Simulation summary

## monoclinic hafnium(IV) oxide, Te$_{O}$, charge +1, spin 1/2, on the O site with 3 Hf at a mean 2.08 Å, about C1 symmetry, nucleus: O with 3 Hf at 2.09 to 2.34 Å, 2.43 Å from the atom with the most spin
HSE06 results
remark: this charge is never the stable one
PAW-sphere p spin population of the atom: 0.115 electrons

## rutile tin(IV) oxide, Ag$_{Sn}$, charge 0, spin 1/2, about C2h symmetry, nucleus: O with 2 Sn at 2.02 Å and 1 Ag at 2.17 Å, 2.17 Å from the atom with the most spin, mean of 2 alike
HSE06 results
PAW-sphere p spin population of the atom: 0.202 electrons